Formula, System, Method, Remark, Result
silicon vacancy (V_Si) near the interface of SiO2 with (001)-oriented Si0.75Ge0.25 coherently strained to silicon, "Si0.75Ge0.25 side of interface 1, d = 0.9 Å, NN = 2 O + 2 Si", HISS, one site in one model; the defect moves or rebonds away from this site; includes a wider rearrangement of the stack; not converged with the cell's size; the same calculation in HSE06 missed its lab check, "ε(0/-1) − E_VBM, Si0.75Ge0.25 0.80 eV"
N on Si's site near the interface of pseudomorphic Si0.75Ge0.25 on Si(001), "0.3 Å into the Si from interface 1, at a site bonded to 4 Si", HSE06 hybrid DFT, one site in one model; this method missed its lab check, "ε(+1/0) − E_VBM, Si0.75Ge0.25 0.13 eV; trap depth below the Si0.75Ge0.25 conduction band edge, +1/0 transition 0.78 eV; (+1/0) charge transition level above the Si VBM 0.39 eV; E_C − E_t (+1/0, Si) 0.73 eV; ε(0/-1) − E_VBM, Si0.75Ge0.25 0.61 eV; trap depth below the Si0.75Ge0.25 conduction band edge, 0/-1 transition 0.30 eV"